Simulation summary

Calculations on Ca2V(PO4)(P2O7) (#14) with r2SCAN+U shifted to the HSE06 gap yield a zero-frequency electronic refractive index of 1.69, an optical dielectric constant of 2.87, a refractive index at 589 nm of 1.71, a static electronic birefringence of 0.028, a birefringence at 589 nm of 0.033 and an Abbe number of 56. Calculations on C10H12BrNO4 (#2) with r2SCAN+rVV10 shifted to the HSE06 gap yield a zero-frequency electronic refractive index of 1.72, an optical dielectric constant of 2.96, a refractive index at 589 nm of 1.76, a static electronic birefringence of 0.232, a birefringence at 589 nm of 0.277 and an Abbe number of 24.